Simulation summary

r2SCAN+U predicts that CaFeRuO4 (Pnma) (remark: the magnetic order is undecided) has a maximum magnetic moment on an individual atom of 3.92 μB and an energy gain of the FM state over the most stable alternative spin configuration of -5 meV per magnetic atom.
r2SCAN+rVV10 gives Ag2InSbO6 (Pn-3) (remark: the magnetic order is undecided) a total magnetic moment per atom of 0.10 μB/atom.
r2SCAN+rVV10 predicts that Na4MgWO6 (C2/m) has a modulus of rigidity of 66 GPa and a Young's modulus of 160 GPa.
DFT-r2SCAN gives CuGaMoO5 (Pc) a ΔH_f of -1.71 eV atom⁻¹.
r2SCAN+rVV10 gives TaOI2Br (Cm) a volume per atom of 29.6 Å^3/atom.
DFT-r2SCAN predicts that the (10-11) surface of Co2Rh (P63/mmc) has a γ_surf of 2.51 J/m².
r2SCAN+rVV10 gives YBiSnO6 (I4mm) a calculated density of 7.92 g/cm³, an energy relative to competing phases of 221 meV per atom, a cohesion energy of 5.01 eV atom⁻¹ and a total density of states (TDOS) at E_F of 0.10 per eV per atom.
DFT-r2SCAN gives Re3OsN (P-6m2) a calculated density of 20.14 g/cm³, an energy relative to competing phases of 23 meV per atom, a cohesion energy of 7.18 eV atom⁻¹ and a total density of states (TDOS) at E_F of 0.48 per eV per atom.
r2SCAN+rVV10 predicts that ScZrS2 (P63/mmc) has a modulus of rigidity of 89 GPa and a Young's modulus of 217 GPa.
DFT-r2SCAN predicts that Sr2Pb2HoCu3O8 (P4/mmm) has a calculated density of 7.85 g/cm³ and an energy relative to competing phases of 15 meV per atom.
DFT-r2SCAN predicts that Cu2VO5 (P-1) has a ΔH_f of -1.47 eV atom⁻¹.
DFT-r2SCAN predicts that Sm2MoMn3Ge4 (P-4m2) has an E(lowest collinear) − E(noncollinear) of 25.5 meV per magnetic atom, an energy lowering due to spin noncollinearity with the structure frozen of 19.7 meV per magnetic atom, a noncoplanar energy gain ΔE vs. the lowest collinear or coplanar spin arrangement of 0.0 meV per magnetic atom, a stabilisation energy of the lowest-energy order found (collinear or non-collinear) with respect to the candidate's own magnetic order of 25.5 meV per magnetic atom, an angle between the nearest non-collinear spins of 99 deg and a stabilisation of the most favourable collinear or non-collinear magnetic structure with respect to FM of 115 meV per magnetic atom.
DFT-r2SCAN predicts that Mn22PdB6 (Fm-3m) has a modulus of rigidity of 106 GPa and a Young's modulus of 238 GPa.
DFT-r2SCAN predicts that B5C2N5 (P3m1) has a total magnetic moment per atom of 0.00 μB/atom.
DFT-HSE06 predicts that Li4AgO3 (Pmmm) has a total magnetic moment per atom of 0.00 μB/atom.
DFT-r2SCAN gives K2Zn7Po4 (P2/m) (no spin) a calculated density of 6.29 g/cm³, a cohesion energy of 1.81 eV atom⁻¹ and a total density of states (TDOS) at E_F of 0.285 per eV per atom.